transition-state theory on rev-vdW-DF2//r2SCAN+rVV10 (no better than guessing on published processes) predicts that the initial uptake of MoCl5 after the inhibitor (dimethylamino)trimethylsilane (100 Pa; a full layer wherever it stays) on bare NiSi(010), in the setting Pnma, whose b is the shortest axis versus amorphous SiO2 with 4.1 OH per nm² (precursor at 10 Pa) (remark: this method missed its lab check on sticking probabilities; first steps on ideal surfaces, not a film's selectivity; one patch of a glass that a learned potential made; the slab has a lower form; this approach missed its lab check on selectivity; uptake on NiSi(010) may be too high) has a log10 of the uptake rate on NiSi(010) over that on SiO2 at 250 °C of 17.3.